| Crystal | Case | Theory | Remark | Shortest Mo-Mo bond distance [Å] | Largest bonded Mo–Mo distance [Å] | Smallest r(Mo–C) to the adsorbed species [Å] | Maximum Mo–C bond distance to the adsorbate [Å] |
|---|---|---|---|---|---|---|---|
| bare Mo(110) | surface Mo atom (bonded to 10 Mo, and to 2 C of the adsorbate; 0.1 Å above the adsorbate-free surface's top heavy atom; one of 2 alike) beside intact adsorbed (benzene)(1,3-cyclohexadiene)ruthenium, coverage 0.89 per nm² | r2SCAN+rVV10 | partly dissociated, with a bond stretched by over 18% | 2.66 | 3.18 | 2.25 | 2.45 |